Calculations on Ta3MoGa2C2 [P3m1] with HSE06 yield a computed electronic band gap of 0.00 eV.
With AM05, we obtain for a Co5Ni2(001) slab [C2/m] (10.8 Å film) a computed electronic band gap of 0.00 eV.
Calculations on a LaRhNiGa2(100) slab [P4/nmm] (4.3 Å film) with r²SCAN yield a computed electronic band gap of 0.00 eV.
With r²SCAN, we obtain for a (100)-oriented film of Ti2Pd2Ag (about 15 Å thick (on the ordered crystal's own axes)) a computed electronic band gap of 0.00 eV.
With PBEsol+D3, we obtain for In2GaAl2Sb5 [I-4m2] a computed electronic band gap of 0.32 eV.
With HSE12s, we obtain for ZrSn2SSe5 [Cm] a computed electronic band gap of 0.97 eV.
With HSE12s, we obtain for NbAuAl [P-6m2] a computed electronic band gap of 0.00 eV.
With BLYP, we obtain for an ordered Mg0.5Zn0.5Sc(110) slab [Fm-3m] (4.8 Å film) a computed electronic band gap of 0.00 eV.
Calculations on a Pt3Te8(0001) slab [R-3] (3.6 Å film) with HISS (remark: doubtful) yield a computed electronic band gap of 0.39 eV.
With r²SCAN, we obtain for WIr3Co2 [C2/m] a computed electronic band gap of 0.00 eV.
Calculations on BaNiGe [Pnma] with LDA yield a computed electronic band gap of 0.00 eV.
With HSE03, we obtain for a (110)-oriented film of MgMnAu2 (about 9 Å thick, with Zn for the outermost Mg) a computed electronic band gap of 0.00 eV.
Calculations on a V4ZnGeC2(11-20) slab [P-6m2] (7.3 Å film) with HSE06 yield a computed electronic band gap of 0.00 eV.
With HSEsol, we obtain for a LaRhSb2(101) slab [P4/nmm] (12.0 Å film) a computed electronic band gap of 0.00 eV.
Calculations on Sr2Ca2SnPb3Te8 [C2/m] with HSE06 yield a computed electronic band gap of 1.86 eV.
With HSE06, we obtain for a SrMg4(110) slab [I4/m] (15.2 Å film) a computed electronic band gap of 0.00 eV.